DFT results

DFT (LDA) gives Cs2InBiI6 in Fm-3m a calculated Eg of 0.00 eV.